Crystal & Case & Method & Remark & Result \\
\hline
monoclinic HfO2(-111) hydroxylated to 2.3 bridged and 2.3 terminal OH groups/nm² & surface O atom (bonded to 2 H and Hf; donating an H bond to O; 0.1 Å above the adsorbate-free surface's top heavy atom) beside intact adsorbed SnCl4, adsorbed at an areal density of 0.76/nm² & r2SCAN+rVV10 & a bond of the surface opens & minimum O–H bond length 0.97 Å; maximum O–H bond length 0.99 Å; bond length d(O-Hf) 2.26 Å; H-to-acceptor separation in the H bond donated to oxygen 1.72 Å \\
α-cristobalite SiO2(101) surface with 4.9 single silanol groups per nm² & O atom (in C9H24N3O3Zr; bonded to H and O) of the adsorbed product of the step O-Zr(NEtMe)3* + O3 → O-Zr(NEtMe)2(NMeCHMe-OOOH)* (earlier: Zr(NEtMe)4 binds at O-H and loses NEtMe as HNEtMe), adsorbed at an areal density of 0.61/nm² & PBEsol ΔSCF on r2SCAN+rVV10 geometries & not checked against measurements; the product may have lower forms; less sure, as electrons probably drifted into a level that the hole pulls down & BE(O 1s) − BE(O 1s, O bonded to O in O3 gas) -2.33 eV \\